First-principles data

We ran PBEsol+D3(BJ)-ATM on the neutral V$_{\mathrm{N}}$ defect in rock-salt ZrN (Fm$\bar{3}$m) (in the nitrogen-rich limit, using a cell of 32 atoms) (remark: doubtful) and found that its defect formation energy is 3.72 eV.